Simulation summary

| Formula | Space group | System | Theory | Atomic volume [Å^3/atom] |
|---|---|---|---|---|
| AgCNSe | Pnnm | (010) plane strained biaxially by -1.2% | DFT (PBEsol) | 21.4 |